Calculated properties

Compound	Symmetry	Case	Theory	Remark	Equilibrium activation energy of diffusion by Sc vacancies, from its most stable site (Sc-rich) [eV]	Equilibrium activation energy of diffusion by Sc vacancies, from its most stable site (Al-rich) [eV]
Sc-Al compound ScAl	Pm-3m, no. 221	dissolved Hf, Δμi ≤ 0 and vacancy E_f ≥ 0 as the only bounds on the rich limits, no limits from other compounds	PBEsol on r²SCAN geometries	the same calculation in r2SCAN missed its lab check; this route is in doubt	3.59	2.13